compound & system & theory & remark & min. d(Sn–Cu), adsorbate Sn to surface Cu [Å] & min. d(N–Cu), adsorbate N to surface Cu [Å] & largest-magnitude change in Sn-N bond length on adsorption (signed) [Å] & largest-magnitude change in Sn-C bond length on adsorption (signed) [Å] & largest-magnitude change in C-N bond length on adsorption (signed) [Å] \\
\hline
SnMe(NMe2)3 adsorbed on bare Cu(111) & coverage 0.67 × 10¹⁴ cm⁻², molecular state & r2SCAN+rVV10 & at best metastable, as a reacted form is lower in r2SCAN+rVV10 & 2.50 & 2.06 & 0.288 & 0.036 & 0.018 \\